First-principles data

| Formula | Theory | Remark | Result |
|---|---|---|---|
| P6222 NbSi2(10-10) on Pna21 MgSiN2(100) | r²SCAN+rVV10 | this method failed a lab check: work of separation | work per unit area to separate the interface into two free surfaces 2.89 J/m^2 |
| TiSi2(021) (Cmcm)/InF3(10-14) junction | r²SCAN+rVV10 | this method failed a lab check: work of separation | work per unit area to separate the interface into two free surfaces 1.22 J/m^2 |
| Re(0001) coating on Al-terminated LiAlO2(101) (γ-LiAlO2 structure) | r²SCAN+rVV10 | this method failed a lab check: a work of adhesion's change between two substrates | reversible work per unit area to separate the interface into two free surfaces 1.66 J/m^2; work of adhesion (capped at twice the metal surface energy) 1.66 J/m^2; wetting angle θ 119 deg |
| LiPd(10-11)/AlGaN2(100) [wurtzite (11-20)] junction, fit 3 | r²SCAN+rVV10 | this method failed a lab check: work of separation | work per unit area to separate the interface into two free surfaces 1.88 J/m^2 |
| NaCl(100)/ZnAs2(100) junction | r²SCAN+rVV10 | - | work per unit area to separate the interface into two free surfaces 0.229 J/m^2; minimum distance across the interface d_min 3.04 Å; interfacial dipole -0.660 eV |
| Fe(110)/Zr3GeO8(103) junction | r²SCAN+rVV10 | this method failed a lab check: work of separation | work per unit area to separate the interface into two free surfaces 2.30 J/m^2 |
| Rh(001) coating on ScPO4(100) (zircon structure) | r²SCAN+rVV10 | this method failed a lab check: a work of adhesion's change between two substrates | reversible work per unit area to separate the interface into two free surfaces 0.920 J/m^2; work of adhesion (capped at twice the metal surface energy) 0.919 J/m^2; wetting angle θ 135 deg |
| BaS(100)/ScN(100) junction | r²SCAN+rVV10 | - | work per unit area to separate the interface into two free surfaces 0.560 J/m^2; minimum distance across the interface d_min 2.91 Å; interfacial dipole -0.782 eV |
| cubic GaN(100)/ScAuSn(100) junction, fit 2 | r²SCAN+rVV10 | - | work per unit area to separate the interface into two free surfaces 3.22 J/m^2; minimum distance across the interface d_min 1.94 Å; interfacial dipole 2.52 eV |
| CaSe(100)/cubic GeTe(100) junction, fit 2 | r²SCAN+rVV10 | - | work per unit area to separate the interface into two free surfaces 0.402 J/m^2; minimum distance across the interface d_min 2.77 Å; interfacial dipole -0.563 eV |
| Ni(001) coating on Hf-terminated SrHfO3(101) (orthorhombic perovskite structure) | r²SCAN+rVV10 | this method failed a lab check: a work of adhesion's change between two substrates | reversible work per unit area to separate the interface into two free surfaces 2.12 J/m^2; work of adhesion (capped at twice the metal surface energy) 2.12 J/m^2; wetting angle θ 106 deg |
| NiSb2(101)/GaSb(110) junction | r²SCAN+rVV10 | this method failed a lab check: work of separation | work per unit area to separate the interface into two free surfaces 0.952 J/m^2 |
| Fm-3m SrF2(111) on P63mc CuI(10-10) | r²SCAN+rVV10 | - | work per unit area to separate the interface into two free surfaces 0.372 J/m^2; minimum distance across the interface d_min 2.12 Å; interfacial dipole -0.759 eV |
| CsN3(100)/TeO2(110) junction | r²SCAN+rVV10 | - | work per unit area to separate the interface into two free surfaces 0.444 J/m^2; minimum distance across the interface d_min 2.75 Å; interfacial dipole -0.188 eV |
| LaGa2(0001)/AlN(11-20) junction | r²SCAN+rVV10 | this method failed a lab check: work of separation | work per unit area to separate the interface into two free surfaces 1.93 J/m^2 |
| Pnma NdGaO3(110) on P63mc GaN(10-10) | r²SCAN+rVV10 | - | work per unit area to separate the interface into two free surfaces 2.01 J/m^2; minimum distance across the interface d_min 1.86 Å; interfacial dipole -0.758 eV |
| CoSi2(111)/DyH2(111) junction | r²SCAN+rVV10 | - | work per unit area to separate the interface into two free surfaces 2.88 J/m^2; minimum distance across the interface d_min 2.91 Å; CPD 2.22 eV |
| MoN(10-11)/Nb(110) junction | r²SCAN+rVV10 | - | work per unit area to separate the interface into two free surfaces 4.62 J/m^2; minimum distance across the interface d_min 1.98 Å; CPD -0.761 eV |
| Ga2AsP(001) [zincblende (100)]/NaInS2(10-14) junction | r²SCAN+rVV10 | - | work per unit area to separate the interface into two free surfaces 0.832 J/m^2; minimum distance across the interface d_min 2.54 Å; interfacial dipole 1.09 eV |
| YGe3(001)/K3Sb(0001) junction | r²SCAN+rVV10 | this method failed a lab check: work of separation | work per unit area to separate the interface into two free surfaces 0.745 J/m^2 |
| HfGe2(010)/CdF2(110) junction | r²SCAN+rVV10 | this method failed a lab check: work of separation | work per unit area to separate the interface into two free surfaces 1.91 J/m^2 |
| BeO(0001)A/MgF2(101) junction, fit 4 | r²SCAN+rVV10 | - | work per unit area to separate the interface into two free surfaces 1.77 J/m^2; minimum distance across the interface d_min 1.53 Å; interfacial dipole 0.959 eV |
| Ti2GaC(0001)/MgO(100) junction | r²SCAN+rVV10 | this method failed a lab check: work of separation | work per unit area to separate the interface into two free surfaces 0.791 J/m^2 |
| MgGeN2(010)/ZnO(11-20) junction | r²SCAN+rVV10 | - | work per unit area to separate the interface into two free surfaces 3.32 J/m^2; minimum distance across the interface d_min 1.88 Å; interfacial dipole -0.370 eV |